DFT results

At the SCAN+rVV10 level, a neutral N interstitial in ZrNb2C3 [Immm] (30-atom cell) shows a near-Fermi-level density of states (DOS, window half-width ≈ 0.4 eV) of 0.296 states/eV per atom. At the r2SCAN meta-GGA level, Cd_{Au} (next to 4 Al, 1 Au and 5 Mn) in tetragonal AlAu3Mn2 [P4mm] (1 out of 12) shows a near-Fermi-level density of states (DOS, window half-width ≈ 0.4 eV) of 0.332 states/eV per atom, a spin polarisation of the electronic states near the Fermi level of -14.44 %, a net spin magnetization integrated over the cell of 34.66 μ_B and a largest local magnetic moment (spin contribution) of 4.286 μ_B. At the revTPSS level, a neutral Hf-on-Pt antisite in MgHfPtPd [F-43m] (32-atom cell) shows a near-Fermi-level density of states (DOS, window half-width ≈ 0.4 eV) of 0.637 states/eV per atom. At the r2SCAN meta-GGA level, orthorhombic InMgPd6 [Cmmm] shows a near-Fermi-level density of states (DOS, window half-width ≈ 0.4 eV) of 0.686 states/eV per atom, a shear modulus (VRH average) of 44.51 GPa, an E_VRH of 121.7 GPa, a ΔE_mix vs. I4/mmm Pd3In and I4/mmm Pd3Mg of 4.391 meV per atom, a Poisson's ratio (Voigt–Reuss–Hill average) of 0.367 and a longitudinal wave velocity of the polycrystalline aggregate of 4.543 km/s. At the r2SCAN meta-GGA level, neutral v_{B} (site 3 of 3) in orthorhombic MoW2NbB4 [Amm2] (cell size N_atoms = 24) (remark: doubtful: the average over energy may be far from the value at the Fermi level itself, and can even change the other way) shows a near-Fermi-level density of states (DOS, window half-width ≈ 0.4 eV) of 0.374 states/eV per atom. At the r2SCAN meta-GGA level, Ta_{Ti} in tetragonal Au2Ti [I4/mmm] (1 out of 9) shows a near-Fermi-level density of states (DOS, window half-width ≈ 0.4 eV) of 0.498 states/eV per atom, a spin polarisation of the electronic states near the Fermi level of 42.03 %, a net spin magnetization integrated over the cell of 5.268 μ_B and a largest local magnetic moment (spin contribution) of 0.562 μ_B. According to GGA-PBEsol, N_{O} (site 1 of 4) in orthorhombic TiW2HfO8 [Imm2] (x_N = 3.12%) (remark: doubtful: the average over energy may be far from the value at the Fermi level itself, and can even change the other way) has a near-Fermi-level density of states (DOS, window half-width ≈ 0.4 eV) of 0.410 states/eV per atom. According to r²SCAN+SOC, Sr2CaPt8Pd [C2/m] has a near-Fermi-level density of states (DOS, window half-width ≈ 0.4 eV) of 0.592 states/eV per atom. At the r²SCAN+SOC level, Bi substituting for Al (site 1 of 7) in MoAl4 [Cm] (2.08% Bi) shows a near-Fermi-level density of states (DOS, window half-width ≈ 0.4 eV) of 0.268 states/eV per atom. According to GGA-PBEsol, rhombohedral ZnCa3O [R-3m] has a near-Fermi-level density of states (DOS, window half-width ≈ 0.4 eV) of 0.627 states/eV per atom. At the rVV10 level, neutral Va_{Hf} in rhombohedral VZrHfS6 [R3] (cell size N_atoms = 36) (remark: doubtful: the average over energy may be far from the value at the Fermi level itself, and can even change the other way) shows a near-Fermi-level density of states (DOS, window half-width ≈ 0.4 eV) of 0.244 states/eV per atom. According to r2SCAN meta-GGA, Ge substituting for Si in CaLaGaSi [Amm2] (1 in 7) has a near-Fermi-level density of states (DOS, window half-width ≈ 0.4 eV) of 0.454 states/eV per atom. At the HSEsol level, Zn_{Cu} (site 2 of 2) in monoclinic Cu6Mg6Ca [C2/m] (1 out of 12) shows a near-Fermi-level density of states (DOS, window half-width ≈ 0.4 eV) of 0.325 states/eV per atom. At the r²SCAN+D3(BJ) level, a neutral Cu vacancy (14-fold site) in MgCu5Ga2 [P4/mmm] (32-atom cell) shows a near-Fermi-level density of states (DOS, window half-width ≈ 0.4 eV) of 0.268 states/eV per atom. According to r²SCAN+rVV10, Sn_{Al} (site 3 of 6) in trigonal Al6Cu3Ru [P3m1] (1 out of 24) has a near-Fermi-level density of states (DOS, window half-width ≈ 0.4 eV) of 0.197 states/eV per atom. According to vdW-DF2, Pb substituting for Ti in TiPdTe4 [P-3m1] (1 in 4) has a near-Fermi-level density of states (DOS, window half-width ≈ 0.4 eV) of 0.466 states/eV per atom. According to HISS, trigonal Mo5WN3 [P3m1] has a near-Fermi-level density of states (DOS, window half-width ≈ 0.4 eV) of 0.409 states/eV per atom. At the optB88-vdW level, Ru7IrSi8 [Fmmm] (remark: doubtful) shows a near-Fermi-level density of states (DOS, window half-width ≈ 0.4 eV) of 0.333 states/eV per atom. At the HSE06 hybrid DFT level, Ga_{Al} (next to 8 Ni) in orthorhombic Al4CuNi3 [Pmmm] (1 out of 16) shows a near-Fermi-level density of states (DOS, window half-width ≈ 0.4 eV) of 0.246 states/eV per atom. According to r²SCAN+D3(BJ), Br_{Se} (6-fold site) in rhombohedral Bi3Se4 [R-3m] (1 out of 16) has a near-Fermi-level density of states (DOS, window half-width ≈ 0.4 eV) of 0.402 states/eV per atom. According to HSE06 hybrid DFT, a neutral Bi vacancy in Hf6SiBi2 [P31m] (27-atom cell) has a near-Fermi-level density of states (DOS, window half-width ≈ 0.4 eV) of 0.418 states/eV per atom. According to vdW-DF2, neutral Ne_{i} in rhombohedral Sn3Te4 [R-3m] (cell size N_atoms = 28) (remark: doubtful) has a near-Fermi-level density of states (DOS, window half-width ≈ 0.4 eV) of 0.672 states/eV per atom. At the GGA-PBEsol level, Al_{Ta} in cubic TaC (1 out of 16) shows a near-Fermi-level density of states (DOS, window half-width ≈ 0.4 eV) of 0.321 states/eV per atom. At the vdW-DF3-opt1 level, C15 TaV2 [Fd-3m] shows a near-Fermi-level density of states (DOS, window half-width ≈ 0.4 eV) of 1.345 states/eV per atom. At the HSE06 hybrid DFT level, Au_{Ni} (6-fold site) in monoclinic InNi5Ca [C2/m] (1 out of 30) shows a near-Fermi-level density of states (DOS, window half-width ≈ 0.4 eV) of 0.329 states/eV per atom, a spin polarisation of the electronic states near the Fermi level of -1.50 %, a net spin magnetization integrated over the cell of 13.47 μ_B and a largest local magnetic moment (spin contribution) of 0.976 μ_B. According to r2SCAN meta-GGA, monoclinic Cr3Ca2O8 [C2/m] has a near-Fermi-level density of states (DOS, window half-width ≈ 0.4 eV) of 0.358 states/eV per atom, a spin polarisation of the electronic states near the Fermi level of 100 % and a largest local magnetic moment (spin contribution) of 2.228 μ_B. According to rVV10, Mo_{Ta} in rhombohedral TaS2 [R-3m] (1 out of 8) has a near-Fermi-level density of states (DOS, window half-width ≈ 0.4 eV) of 0.510 states/eV per atom. According to AM05, neutral Pb_{Si} (site 4 of 5) in trigonal PbSi5Ge6 [P3m1] (cell size N_atoms = 36) has a near-Fermi-level density of states (DOS, window half-width ≈ 0.4 eV) of 0.171 states/eV per atom. According to r2SCAN meta-GGA, neutral Zn_{Co} (next to 6 Co, 5 Si and 2 Zn) in rhombohedral ZnCo4Si3 [R3] (cell size N_atoms = 32) has a near-Fermi-level density of states (DOS, window half-width ≈ 0.4 eV) of 0.279 states/eV per atom, a spin polarisation of the electronic states near the Fermi level of -22.22 %, a net spin magnetization integrated over the cell of 7.001 μ_B and a largest local magnetic moment (spin contribution) of 0.818 μ_B. According to r2SCAN meta-GGA, In_{Ga} (site 2 of 5) in orthorhombic Ga7CuBa2 [Cmm2] (1 out of 21) (remark: doubtful) has a near-Fermi-level density of states (DOS, window half-width ≈ 0.4 eV) of 0.331 states/eV per atom. According to TM, Ba5RhAu2 [Pbam] has a near-Fermi-level density of states (DOS, window half-width ≈ 0.4 eV) of 0.715 states/eV per atom. At the EV93 level, Sr_{Ba} (next to 8 As and 6 Pd) in orthorhombic Pd3Ba2As3 [Immm] (1 out of 8) shows a near-Fermi-level density of states (DOS, window half-width ≈ 0.4 eV) of 0.360 states/eV per atom.